* oxygen vacancy near the a-ZrO₂/a-Al₂O₃ interface, 0.9 Å into the a-Al₂O₃ from interface 1: HISS (remark: one site in one model; shallow levels aren't counted; includes a wider rearrangement of the stack; a lower structure may be missing) lowest-formation-energy charge state with the Fermi level at the valence band edge of amorphous ZrO₂ 2 e, stable charge state with the Fermi level at the conduction band minimum of a-ZrO₂ 0.00 e